Computed values

| compound | space group | system | functional | remark | result |
|---|---|---|---|---|---|
| SrGe2 | Pnma | La substituting for Sr (9-fold site), 1 in 8 | PET-OMAD-S (machine-learned potential) | - | substitution energy -0.39 eV |
| TiSnS3Se | - | neutral sulfur vacancy (site 4 of 6) in a sheet, periodic cell with 36 atoms | HSE06 | doubtful | ionization potential (IP) 6.20 eV |
| Hf5Ru4Co | P4/mmm | (101) surface, 12.5 Å film | HSE06 | - | density of states N(E) averaged over approximately E_F ± 0.2 eV 0.226 states/eV per atom |
| YbBi2O4I | P4/mmm | neutral bismuth vacancy, periodic cell with 32 atoms | TM | - | density of states N(E) averaged over approximately E_F ± 0.4 eV 0.866 states/eV per atom |